| Compound | Space group | Case | Method | Remark | Result |
|---|---|---|---|---|---|
| La3AuGa3Ge2 | P-62m | (10-10) surface, 12.6 Å film | r2SCAN+D3(BJ)-ATM+SOC | - | workfunction 2.56 eV |
| CaSb2F12 | P-1 | - | PET-MAD-S 1.6+D3(BJ) (machine-learned potential) | - | ΔH_f -2.86 eV atom⁻¹ |
| Cs2PbZn2S4 | C2/m | Sb substituting for S (3-fold site), 1 in 12 | WC | - | calculated largest spacing between adjacent energy levels near the Fermi level 1.398 eV; calculated gap between the highest occupied and lowest unoccupied levels 0.000 eV |
| Cd5ZnS4Se2 | Pmm2 | Hg substituting for Cd (next to 2 S and 2 Se), 1 in 20 | LDA | doubtful: it includes the strain energy of another functional's geometry | energy of substitution 0.75 eV |